Computed values

| Compound | Space group | System | Functional | Remark | Equilibrium log₁₀[c_pair/(c_1 c_2)] in dilute solution at 100 °C (c_1 and c_2 for unpaired atoms, all concentrations per host atom) | Equilibrium log₁₀[c_pair/(c_1 c_2)] in dilute solution at 400 °C (c_1 and c_2 for unpaired atoms, all concentrations per host atom) |
|---|---|---|---|---|---|---|
| Cu | Fm-3m | Ag_Cu + C_i defect complex, supercell with 108 lattice sites | PBEsol on rescaled r2SCAN geometries | not checked against measurements; only an order of magnitude, with no vibrational entropy | 2.1 | 1.8 |